DFT results

At the r²SCAN+rVV10 level, a surface O atom (bonded to 2 Hf, and to Ta of the adsorbate; 0.6 Å below the adsorbate-free surface's top heavy atom) beside intact adsorbed TaCl5 on (-111)-oriented monoclinic HfO<sub>2</sub> after surface hydroxylation (2.3 × 10¹⁴ terminal and 2.3 × 10¹⁴ bridging OH groups/cm²) (adsorbate coverage of 0.76 per nm²) (remark: a bond of the surface opens) shows a min. O-Hf bond distance of 2.17 Å, a longest O-Hf bond distance of 2.28 Å and a surface–adsorbate O–Ta bond length of 1.87 Å.